Calculated properties

formula & space group & case & theory & remark & result & experimental value \\
\hline
Au2Br4CsRb5 & No. 12 & (001) plane strained biaxially by -0.5% & GW (G0W0@r²SCAN) & - & computed smallest direct gap 5.514 eV & - \\
BrO6PtRb & No. 149 & - & TASK & - & computed smallest direct gap 2.038 eV & - \\
ordered InAs0.4Sb0.6 & No. 119 & - & HSE06 & - & computed smallest direct gap 0.184 eV & InAs0.4Sb0.6 (alloy, F-43m): optical gap = 0.1 eV (298 K, approximate composition of gap minimum; may be raised by Moss-Burstein shift, optical absorption) \\
KS2Y & No. 194 & lattice fixed to that of RbYS2 & HSE06 & - & computed smallest direct gap 4.104 eV & - \\
AuLa2LiO2Te2 & No. 115 & - & HISS & - & computed smallest direct gap 2.532 eV; hole mass (harmonic mean over directions) 0.426 m_e; shear modulus (Hill average) 32.76 GPa; Young's modulus (Hill average) 84.47 GPa; elastic constant C11 133.3 GPa; elastic constant C12 45.55 GPa & - \\
diamond (carbon) & - & - & r²SCAN & - & computed smallest direct gap 5.895 eV & smallest direct gap = 7.3 eV (diamond, 298 K) \\
LaScCS & R3m & - & HSE12s & - & computed smallest direct gap 1.105 eV; hole mass (harmonic mean over directions) 0.451 m_e & - \\
LiSb3O4Br2 & Amm2 & - & DD-RSH-CAM & - & computed smallest direct gap 3.948 eV & - \\
AsCaCdCl & No. 166 & lattice fixed to that of CaZnAsCl & LDA & - & computed smallest direct gap 1.178 eV & - \\
CuIn2PSe2 & No. 119 & - & SCAN+rVV10 & doubtful: the gap is so narrow that the bands may be crossed or inverted & computed smallest direct gap 0.065 eV & - \\
K2NbO4Rb & No. 82 & - & MVS & - & computed smallest direct gap 4.501 eV & - \\
ordered Rb0.5Li0.5O & No. 194 & - & CAM-B3LYP & - & computed smallest direct gap 6.466 eV & - \\